DFT results

zincblende GaP [No. 216], hydrogen-vacancy pair (Hᵢ–V_P), charge -1, spin 1/2, about Cs symmetry, nucleus: H with 1 Ga at 1.59 Å, part of the defect, 2.29 Å from the atom with the most spin; r2SCAN on HSE06 geometries; isotropic ¹H hyperfine coupling a -22.5 MHz; axial ¹H hyperfine coupling b (A∥ = a + 2b) 8.46 MHz; net spin on the atom (in its Voronoi cell) 0.082 electrons
baddeleyite-type HfO₂, hydrogen-barium pair (Hᵢ–Ba_Hf), charge 0, spin 1/2, about C1 symmetry, nucleus: H with 1 O at 0.97 Å, 1 Hf at 2.37 Å and 1 Ba at 2.95 Å, part of the defect, 5.6 Å from the atom with the most spin; HSE06 (remark: this charge is never the stable one); isotropic ¹H hyperfine coupling a 0.01 MHz; axial ¹H hyperfine coupling b (A∥ = a + 2b) 0.72 MHz; net spin on the atom (in its Voronoi cell) 0.000 electrons
monoclinic ZrO₂, hydrogen-aluminum pair (Hᵢ–Al_Zr), charge +1, spin 1/2, about C1 symmetry, nucleus: H with 1 O at 0.97 Å, part of the defect, 3.08 Å from the atom with the most spin; DD-PBE0 on HSE06 geometries (remark: a lower, rearranged state exists); isotropic ¹H hyperfine coupling a -0.72 MHz; axial ¹H hyperfine coupling b (A∥ = a + 2b) 2.15 MHz; net spin on the atom (in its Voronoi cell) 0.000 electrons
ordered Hf₀.₅Zr₀.₅O₂ [No. 7], hydrogen-yttrium pair (Hᵢ–Y_Zr), polar orthorhombic phase, Hf and Zr in alternate (001) planes, charge +1, spin 1/2, about C1 symmetry, nucleus: H with 1 O at 0.97 Å, 1 Hf at 2.43 Å, 1 Zr at 2.43 Å and 1 Y at 2.74 Å, part of the defect, 2.96 Å from the atom with the most spin; HSE06 (remark: a lower, rearranged state exists); isotropic ¹H hyperfine coupling a 0.00 MHz; axial ¹H hyperfine coupling b (A∥ = a + 2b) 2.42 MHz; net spin on the atom (in its Voronoi cell) -0.002 electrons
zincite (ZnO), hydrogen-silver pair (Hᵢ–Ag_Zn), charge +1, spin 1/2, about Cs symmetry, nucleus: H with 1 O at 0.97 Å and 1 Ag at 2.05 Å, part of the defect, 2.05 Å from the atom with the most spin; PBEsol on HSE06 geometries (remark: sensitive to the k-mesh); isotropic ¹H hyperfine coupling a -0.06 MHz; axial ¹H hyperfine coupling b (A∥ = a + 2b) 2.30 MHz; net spin on the atom (in its Voronoi cell) -0.003 electrons